DFT results

- NaHf4P5 [C2/m], (101) surface: r2SCAN WF 3.83 eV
- Al₂KRbSi₂ [Pmma], (001) slab: r2SCAN WF 1.37 eV
- CsV3SnSb4 [P6/mmm], (0001) surface: r2SCAN+rVV10 WF 2.00 eV
- InNi₂La₂ [Cmmm], (111) slab, treated as non-magnetic: PBE WF 3.14 eV